crystal, space group, system, theory, result
Cd2TeSe (10-10) surface, P3m1, "CdTe-terminated, with CdSe beneath and, on the other side, CdSe-terminated, with CdTe beneath", r2SCAN+rVV10, avg. surface energy γs 0.34 J/m^2; mean surface stress (fxx + fyy)/2 (tension positive) 0.2 N/m
Ba-Ir-Sn compound BaIrSn3, I4mm, "(001) surface plane, Ba-terminated, with Sn beneath and, on the other side, Ir-terminated, with 2 Sn beneath", r2SCAN, avg. surface energy γs 1.05 J/m^2; mean surface stress (fxx + fyy)/2 (tension positive) -0.2 N/m
nickel bismuth sulfide (Ni3Bi2S2), C2/m, "(110) surface plane, S-terminated, with NiBi2 and 2 Ni beneath and, on the other side, S-terminated, with 2 Ni beneath", r2SCAN, avg. surface energy γs 0.72 J/m^2; mean surface stress (fxx + fyy)/2 (tension positive) 0.2 N/m
La8Ge3Se5, R-3m, "(01-12) surface, ending in La4GeSe3 over La4Ge2Se2 and, on the other side, ending in La4Ge2Se2 over La4GeSe3", r2SCAN+rVV10, avg. surface energy γs 0.77 J/m^2; mean surface stress (fxx + fyy)/2 (tension positive) 0.9 N/m
silver mercury vanadium oxide (AgHgVO4), C2, "(010) surface plane, terminated by 2 O, with 2 O and 2 O beneath and, on the other side, terminated by 2 O, with Ag2HgV2 beneath", r2SCAN, avg. surface energy γs 0.45 J/m^2; mean surface stress (fxx + fyy)/2 (tension positive) 1.5 N/m
strontium platinum zirconium oxide (Sr4PtZr3O12), P-1, "(001) surface plane, Sr2O2-terminated, with 2 O beneath and, on the other side, terminated by 2 O, with 2 Zr beneath", r2SCAN, avg. surface energy γs 1.23 J/m^2; mean surface stress (fxx + fyy)/2 (tension positive) 1.0 N/m
La6SiP4 (001) surface, Cmcm, "La-terminated, with P beneath and, on the other side, LaSi-terminated, with La beneath", r2SCAN+rVV10, avg. surface energy γs 0.94 J/m^2; mean surface stress (fxx + fyy)/2 (tension positive) 0.0 N/m
MgCdSn2P4, I-4, "(101) surface, ending in half a plane of P over Cd, P and Sn and, on the other side, ending in half a plane of P over Mg", r2SCAN+rVV10, avg. surface energy γs 0.92 J/m^2; empty surface state depth below EC 0.63 eV; mean surface stress (fxx + fyy)/2 (tension positive) 2.0 N/m
Ca-Zn compound CaZn5, P6/mmm, "(0001) surface plane, CaZn2-terminated, with 3 Zn beneath and, on the other side, terminated by 3 Zn, with CaZn2 beneath", r2SCAN, avg. surface energy γs 1.20 J/m^2; mean surface stress (fxx + fyy)/2 (tension positive) 1.6 N/m
Mg4TeSe3 (10-116) surface, R3m, "Mg4TeSe3-terminated, with Mg4TeSe3 beneath", r2SCAN+rVV10, avg. surface energy γs 0.56 J/m^2; mean surface stress (fxx + fyy)/2 (tension positive) 0.1 N/m
GeV2O6 (010) surface, P-1, "O-terminated, with O and V beneath and, on the other side, O-terminated, with Ge beneath", r2SCAN, avg. surface energy γs 0.53 J/m^2; mean surface stress (fxx + fyy)/2 (tension positive) -1.5 N/m
CuMnCr4Se8, F-43m, "(111) surface, ending in half a plane of Cr over Cu and, on the other side, ending in half a plane of Cr over Mn", r2SCAN, avg. surface energy γs 0.70 J/m^2; mean surface stress (fxx + fyy)/2 (tension positive) 0.2 N/m
A15 Mo3Al, Pm-3n, "(100) surface, ending in Mo over Mo2Al and, on the other side, ending in Mo2Al over Mo", r2SCAN, avg. surface energy γs 3.00 J/m^2; mean surface stress (fxx + fyy)/2 (tension positive) 2.5 N/m
thorium ruthenium phosphide (ThRu4P12), Im-3, "(100) surface plane, terminated by 4 P, with 4 Ru beneath and, on the other side, ThP4-terminated, with 4 P beneath", r2SCAN, avg. surface energy γs 1.45 J/m^2; mean surface stress (fxx + fyy)/2 (tension positive) 0.4 N/m
tantalum tungsten telluride (TaWTe4), Cm, "(401) surface plane, terminated by Te (out of TaTe), with W (out of WTe) and Te beneath and, on the other side, terminated by Te (out of WTe), with Ta (out of TaTe) and Te beneath", r2SCAN+rVV10, avg. surface energy γs 0.42 J/m^2; mean surface stress (fxx + fyy)/2 (tension positive) 0.9 N/m
yttrium aluminum selenide (YAlSe3), Pm, "(10-2) surface plane, Se-terminated, with Y and Se beneath and, on the other side, Se-terminated, with Al and Se beneath", r2SCAN+rVV10, avg. surface energy γs 0.53 J/m^2; mean surface stress (fxx + fyy)/2 (tension positive) -0.1 N/m
Y9Al3O2, P-3m1, "(10-11) surface, ending in Y3Al3 over Y6O2 and, on the other side, ending in Y6O2 over Y3Al3", r2SCAN, avg. surface energy γs 1.05 J/m^2; mean surface stress (fxx + fyy)/2 (tension positive) 1.7 N/m
Hf-Ru-Ir-Ga compound HfRuIrGa, F-43m, "(100) surface plane, RuIr-terminated, with HfGa beneath and, on the other side, HfGa-terminated, with RuIr beneath", r2SCAN, avg. surface energy γs 2.90 J/m^2; mean surface stress (fxx + fyy)/2 (tension positive) 3.8 N/m
lanthanum nickel antimonide (La2NiSb), Pnma, "(100) surface plane, Sb-terminated, with La beneath and, on the other side, Ni-terminated, with La beneath", r2SCAN+rVV10, avg. surface energy γs 1.04 J/m^2; mean surface stress (fxx + fyy)/2 (tension positive) 0.9 N/m
barium lanthanum cobalt oxide (Ba2La2Co4O11), Pmmm, "(001) surface plane, Co2O3-terminated, with 2 O beneath and, on the other side, terminated by 2 O, with Ba beneath", r2SCAN, avg. surface energy γs 1.03 J/m^2; mean surface stress (fxx + fyy)/2 (tension positive) 1.1 N/m
Y-Rh-Zn compound Y4Rh3Zn, Pmmm, "(011) surface plane, terminated by Rh (out of YRh), with YZn beneath and, on the other side, terminated by Y (out of YRh), with YRh and YRh beneath", r2SCAN, avg. surface energy γs 1.48 J/m^2; mean surface stress (fxx + fyy)/2 (tension positive) 0.5 N/m
HgCdTeSe (10-11) surface, R3m, "Te-terminated, with Cd beneath and, on the other side, Hg-terminated, with Se beneath", r2SCAN+rVV10, avg. surface energy γs 0.59 J/m^2; mean surface stress (fxx + fyy)/2 (tension positive) 0.0 N/m
silver nickel chromium selenide (Ag2NiCr3Se8), R-3m, "(0001) surface plane, Ni-terminated, with Ag beneath and, on the other side, Ag-terminated, with 3 Se beneath", r2SCAN, avg. surface energy γs 0.58 J/m^2; mean surface stress (fxx + fyy)/2 (tension positive) 0.1 N/m
yttrium ruthenium boride (YRu3B2), P6/mmm, "(10-10) surface plane, YRu-terminated, with B beneath and, on the other side, B-terminated, with 2 Ru beneath", r2SCAN, avg. surface energy γs 2.35 J/m^2; mean surface stress (fxx + fyy)/2 (tension positive) 0.8 N/m